First-principles data

Calculations on a surface Si atom (bonded to H, Si and Ge, and to F of the adsorbate; level with the adsorbate-free surface's top heavy atom) beside reacted SF4 (split into F3S (on Ge) and F (on Si)) on Si0.5Ge0.5(100)-(2×1) with the dangling bond of every dimer atom saturated by one H (coverage = 0.82/nm2) with r²SCAN+rVV10 (remark: one random arrangement of the alloy; other products may be lower) yield a bond distance R(Si–H) of 1.49 Å, a r(Si-Si) of 2.34 Å, a bond distance R(Si–Ge) of 2.37 Å and a substrate–adsorbate bond distance d(Si–F) of 1.61 Å.